| Crystal | Symmetry | Case | Functional | Lattice constant a [Å] | Lattice constant b [Å] | Lattice constant c [Å] | Density [g/cm³] | Mean distance to the nearest neighbour [Å] | Shortest distance from Ge to its first shell of neighbours [Å] |
|---|---|---|---|---|---|---|---|---|---|
| Zn2SnGeN4 | Pc | -1% uniaxial strain along [100] | PBEsol | 5.281 | 6.599 | 5.642 | 6.387 | 1.942 | 1.857 |